Calculated properties

Formula; Symmetry; Case; Method; Average volume per atom [Å^3/atom]
GaInPAs; Pmm2; at 1 GPa; r2SCAN meta-GGA; 23.8
BaAl2ZrO6; P2_1/c; +1.2% biaxial strain in the (001) plane; MACE-MPA-0 (machine-learned potential); 14.4